Simulation summary

Calculations on monoclinic Co₂NiSe₄ with SevenNet-l3i5 (machine-learned potential) yield a volume per atom of 16.5 Å³/atom.